First-principles data

- bare W(110) vs. a-SiO$_2$ (4.1 OH/nm²), initial uptake of RuO4 with no inhibitor, p$_{precursor}$ = 10 Pa: transition-state theory on r2SCAN+rVV10 (no better than guessing on published processes) (remark: this method missed its lab check on sticking probabilities; first steps on ideal surfaces, not a film's selectivity; one patch of a glass that a learned potential made; the limits are for a further step that takes 1 s or no time; the slab has a lower form; this approach missed its lab check on selectivity; uptake on W(110) may be too high) lower limit of log10 of the uptake rate on W(110) over that on SiO2 (150 °C) 11.3, lower limit of log10 of the uptake rate on W(110) over that on SiO2 (250 °C) 10.0, lower limit of log10 of the uptake rate on W(110) over that on SiO2 (350 °C) 9.1, upper limit of log10 of the uptake rate on W(110) over that on SiO2 (150 °C) 23.4, upper limit of log10 of the uptake rate on W(110) over that on SiO2 (250 °C) 22.0, upper limit of log10 of the uptake rate on W(110) over that on SiO2 (350 °C) 21.1